Computed values

We ran r²SCAN+rVV10 on I4/mcm Mo5Ge3(100) on Pnma Sr2Si(100), fit 2 (remark: this method failed a lab check: work of separation) and found that its work of separation is 1.67 J/m^2.
We ran r²SCAN+rVV10 on face-centered cubic Pt(100) grown on hexagonal CuAlO2(10-10) (remark: this method failed a lab check: work of separation) and found that its work of separation is 1.27 J/m^2.
When tetragonal TiAl3(101) grown on fcc Cu(110), coincidence cell 3 is calculated with r²SCAN+rVV10, the work of separation is 3.71 J/m^2, the minimum atom–atom distance between film and substrate is 2.29 Å and the contact potential difference Φ(TiAl3) − Φ(Cu) is -0.0864 eV.
We ran r²SCAN+rVV10 on cubic SrO(100) grown on cubic NaF(100) and found that its work of separation is 0.322 J/m^2, its minimum atom–atom distance between film and substrate is 2.50 Å and its interface dipole Δ is 0.325 eV.
When SiC(110) (F-43m) grown on monoclinic La2Si2O7(011) is calculated with r²SCAN+rVV10, the work of separation is 1.29 J/m^2, the minimum atom–atom distance between film and substrate is 1.66 Å and the interface dipole Δ is 4.14 eV.
We ran r²SCAN+rVV10 on cubic NaCl(110) grown on orthorhombic Sr3As4(110), coincidence cell 3 and found that its work of separation is 0.651 J/m^2, its minimum atom–atom distance between film and substrate is 2.64 Å and its interface dipole Δ is -0.723 eV.
When TaN(10-10) (P-6m2) grown on cubic SrSe(100) is calculated with r²SCAN+rVV10 (remark: this method failed a lab check: work of separation), the work of separation is 0.543 J/m^2.
We ran r²SCAN+rVV10 on F-43m GaAs(110) on F-43m ZnSe(110) and found that its work of separation is 1.35 J/m^2, its minimum atom–atom distance between film and substrate is 2.40 Å and its interface dipole Δ is 0.00818 eV.
When Immm CsO(011) on Pm-3m SrTiO3(110) is calculated with r²SCAN+rVV10, the work of separation is 0.335 J/m^2, the minimum atom–atom distance between film and substrate is 3.12 Å and the interface dipole Δ is -2.16 eV.
When Fd-3m Co3O4(110) on Fd-3m Ge(110), fit 2 is calculated with r²SCAN+rVV10, the work of separation is 1.72 J/m^2, the minimum atom–atom distance between film and substrate is 1.83 Å and the interface dipole Δ is -0.121 eV.
We ran r²SCAN+rVV10 on orthorhombic SrZnO2(100) grown on hexagonal MoSe2(0001), coincidence cell 2 and found that its work of separation is 0.370 J/m^2, its minimum atom–atom distance between film and substrate is 2.63 Å and its interface dipole Δ is -0.114 eV.
We ran r²SCAN+rVV10 on hexagonal C(0001) grown on cubic antiperovskite Na3OCl(100) (remark: this method failed a lab check: work of separation) and found that its work of separation is 0.263 J/m^2.
When cubic SrTiO3(100) grown on tetragonal Sr2TiO4(001) is calculated with r²SCAN+rVV10, the work of separation is 2.98 J/m^2, the minimum atom–atom distance between film and substrate is 1.95 Å and the interface dipole Δ is 2.60 eV.
When cubic TiN(100) grown on monoclinic Ba3P14(011) is calculated with r²SCAN+rVV10 (remark: this method failed a lab check: work of separation), the work of separation is 0.303 J/m^2.
We ran r²SCAN+rVV10 on cubic InSb(110) grown on tetragonal AlInAs2(112) [zincblende (110)] and found that its work of separation is 0.658 J/m^2, its minimum atom–atom distance between film and substrate is 2.66 Å and its interface dipole Δ is -0.234 eV.
When P63/mmc Ru(10-10) on I4/mmm K2MgH4(001) is calculated with r²SCAN+rVV10 (remark: this method failed a lab check: work of separation), the work of separation is 1.04 J/m^2.
We ran r²SCAN+rVV10 on orthorhombic RuP2(010) grown on t-ZrO2(100), coincidence cell 2 and found that its work of separation is 1.09 J/m^2, its minimum atom–atom distance between film and substrate is 1.61 Å and its interface dipole Δ is 2.34 eV.
When Fm-3m CaF2(111) on P63mc ZnO(0001)B, fit 2 is calculated with r²SCAN+rVV10, the work of separation is 0.952 J/m^2 and the minimum atom–atom distance between film and substrate is 2.20 Å.
When F-43m GaAs(111)B on P-3m1 CaZn2P2(0001) is calculated with r²SCAN+rVV10, the work of separation is 1.10 J/m^2, the minimum atom–atom distance between film and substrate is 2.24 Å and the interface dipole Δ is -0.197 eV.
When 3C-Ag(100) grown on cubic ZnTe(100) is calculated with r²SCAN+rVV10 (remark: this method failed a lab check: work of separation), the work of separation is 0.915 J/m^2.
We ran r²SCAN+rVV10 on trigonal Ag2F(10-10) grown on hexagonal Ru(10-10) and found that its work of separation is 2.29 J/m^2, its minimum atom–atom distance between film and substrate is 2.05 Å and its contact potential difference Φ(Ag2F) − Φ(Ru) is 0.201 eV.
When Fm-3m CoSi2(111) on P63/mmc WSe2(0001) is calculated with r²SCAN+rVV10 (remark: this method failed a lab check: work of separation), the work of separation is 0.413 J/m^2.
When rhombohedral Al4C3(0001) grown on hexagonal ZnO(0001)A is calculated with r²SCAN+rVV10, the work of separation is 2.28 J/m^2, the minimum atom–atom distance between film and substrate is 1.96 Å and the interface dipole Δ is -0.0527 eV.
We ran r²SCAN+rVV10 on cubic Bi4Si3O12(110) grown on sillenite-type Bi12GeO20(110) and found that its work of separation is 0.825 J/m^2, its minimum atom–atom distance between film and substrate is 2.14 Å and its interface dipole Δ is 0.401 eV.
When R-3m NaInSe2(10-14) on P4/nmm SrHCl(001) is calculated with r²SCAN+rVV10, the work of separation is 0.577 J/m^2, the minimum atom–atom distance between film and substrate is 2.67 Å and the interface dipole Δ is -0.140 eV.
We ran r²SCAN+rVV10 on Co(0001) on TiN(001) (rock salt structure) and found that its work of separation is 2.66 J/m^2, its work of adhesion (lesser of the work of separation and twice the metal surface energy) is 2.66 J/m^2, its equilibrium wetting angle θ_eq is 87.6 ° and its separation between the metal and substrate slabs is 2.11 Å.
When trigonal HfS2(0001) grown on trigonal CaMg2As2(0001) is calculated with r²SCAN+rVV10, the work of separation is 0.437 J/m^2, the minimum atom–atom distance between film and substrate is 2.76 Å and the interface dipole Δ is 1.05 eV.
When rhombohedral BaTiO3(11-20) grown on cubic InP(110) is calculated with r²SCAN+rVV10, the work of separation is 1.13 J/m^2, the minimum atom–atom distance between film and substrate is 2.21 Å and the interface dipole Δ is -1.87 eV.
We ran r²SCAN+rVV10 on cubic SrMg(111) grown on tetragonal BaCu2O2(100) (remark: this method failed a lab check: work of separation) and found that its work of separation is 1.38 J/m^2.
When cubic MgAl2O4(111) grown on orthorhombic BiNbO4(010) is calculated with r²SCAN+rVV10, the work of separation is 2.70 J/m^2, the minimum atom–atom distance between film and substrate is 1.69 Å and the interface dipole Δ is -1.39 eV.
When half-Heusler HoNiSb(110) grown on cubic GaAs(110) is calculated with r²SCAN+rVV10, the work of separation is 1.38 J/m^2, the minimum atom–atom distance between film and substrate is 2.39 Å and the interface dipole Δ is -0.903 eV.
When cubic PtAl(110) grown on cubic LuPd(110) is calculated with r²SCAN+rVV10, the work of separation is 3.31 J/m^2, the minimum atom–atom distance between film and substrate is 2.42 Å and the contact potential difference Φ(PtAl) − Φ(LuPd) is 1.22 eV.